{"formula": "vacancy-compensated Sc-doped ZrO2 (monoclinic, P21/c) with 6.25% Sc on cation sites and 1.56% vacancies on O sites", "case": "clamped to the polar phase's (001) plane at -2% biaxial strain, in its own lowest orientation, one quasi-random Zr30Sc2O63 cell", "xc": "LDA", "remark": "not checked against measurements", "shortest axis of the pseudocubic unit cell [Å]": 4.915, "intermediate pseudo-cubic cell parameter [Å]": 5.097, "longest pseudocubic lattice parameter [Å]": 5.328}
{"formula": "antipolar Pbca ZrO2 co-doped with 6.25% Gd and 3.12% Si on the cation sublattice and charge-compensated by 1.56% vacancies on the O sublattice", "case": "stress-free, one quasi-random Zr29Gd2SiO63 cell", "xc": "LDA", "remark": "not checked against measurements", "shortest axis of the pseudocubic unit cell [Å]": 5.007, "intermediate pseudo-cubic cell parameter [Å]": 5.051, "longest pseudocubic lattice parameter [Å]": 5.206}